DFT results

- β-gallium oxide, nitrogen–nitrogen defect pair (NO–NO), charge -1, spin 1/2, on the O site with 3 Ga at a mean 1.87 Å and the O site with 3 Ga at a mean 1.87 Å, about C2h symmetry, nucleus: Ga with 1 N at 1.90 Å and 5 O at 1.97 to 2.15 Å, 1.9 Å from the atom with the most spin, mean of 2 alike: DD-PBE0 on HSE06 geometries (remark: this charge is never the stable one; the isotropic part lacks core polarization) ⁶⁹Ga isotropic hyperfine coupling -83.3 MHz, dipolar hyperfine coupling T(⁶⁹Ga) (A∥ = A_iso + 2T) 1.86 MHz